First-principles data

DFT-HSE06 gives Ag1 Ga4 In1 S4 Se4 (P-42m, #111) (remark: without LO-TO splitting) a highest phonon wavenumber at q = 0 (without LO–TO splitting) of 356 cm^-1.
PET-OMat-S (machine-learned potential) predicts that Al1 Au2 Y1 (Fm-3m, #225) (remark: without LO-TO splitting) has a highest phonon wavenumber at q = 0 (without LO–TO splitting) of 185 cm^-1.
PET-OMat-S (machine-learned potential) predicts that Au1 Ge1 La1 Zn2 (I4mm, #107) (remark: without LO-TO splitting) has a highest phonon wavenumber at q = 0 (without LO–TO splitting) of 194 cm^-1.
MACE-MPA-0 (machine-learned potential) predicts that Al1 C1 O1 Sc1 (R-3m, #166) (remark: without LO-TO splitting) has a highest phonon wavenumber at q = 0 (without LO–TO splitting) of 641 cm^-1.
DFT-r2SCAN gives HgZn5S3Se3 (P3m1) (remark: without LO-TO splitting) a highest phonon wavenumber at q = 0 (without LO–TO splitting) of 330 cm^-1.
PET-MAD-S 1.6+D3(BJ) (machine-learned potential) predicts that Fr1 Se2 Y1 (R-3m, #166) (remark: without LO-TO splitting) has a highest phonon wavenumber at q = 0 (without LO–TO splitting) of 193 cm^-1.
PET-OMAD-S (machine-learned potential) gives As2 S5 Se1 Sn3 (P1, #1) ((010)-plane biaxial strain: +1%, cell clamped out of plane) (remark: without LO-TO splitting) a highest phonon wavenumber at q = 0 (without LO–TO splitting) of 339 cm^-1.
DFT-PBEsol gives Ga1 In2 N3 (P-3m1, #164) (at p = 10 GPa) (remark: without LO-TO splitting) a highest phonon wavenumber at q = 0 (without LO–TO splitting) of 600 cm^-1.
DFT-HSE06 gives Ga1 Li1 Ti1 Zn1 (Pmmm, #47) (remark: without LO-TO splitting) a highest phonon wavenumber at q = 0 (without LO–TO splitting) of 386 cm^-1.
DFT-PBEsol gives Cu2Co2PtNi (P4/mmm) (remark: without LO-TO splitting) a highest phonon wavenumber at q = 0 (without LO–TO splitting) of 280 cm^-1.
DFT-PBEsol predicts that ordered Mg0.75Zn0.25O (Pm-3m, #221) (at p = 20 GPa) (remark: without LO-TO splitting) has a highest phonon wavenumber at q = 0 (without LO–TO splitting) of 596 cm^-1.
DFT-HSE06 gives Ca1 Ga2 Li2 Sc1 (P-3m1, #164) (in the unit cell of CaScCu2Ga2) (remark: without LO-TO splitting) a highest phonon wavenumber at q = 0 (without LO–TO splitting) of 468 cm^-1.
PET-MAD-S 1.6 (machine-learned potential) predicts that GaAlB2N4 (Cm) (remark: without LO-TO splitting) has a highest phonon wavenumber at q = 0 (without LO–TO splitting) of 973 cm^-1.
AM05 gives In1 Pd3 (Pm-3m, #221) (remark: without LO-TO splitting) a highest phonon wavenumber at q = 0 (without LO–TO splitting) of 209 cm^-1.
DFT-r2SCAN predicts that YSc2In2N5 (R-3m) (-2.25% biaxial strain in the (0001) plane) (remark: without LO-TO splitting) has a highest phonon wavenumber at q = 0 (without LO–TO splitting) of 649 cm^-1.
DFT-PBEsol predicts that ordered MoAs0.5P0.5 (Pmc2_1, #26) (remark: without LO-TO splitting) has a highest phonon wavenumber at q = 0 (without LO–TO splitting) of 387 cm^-1.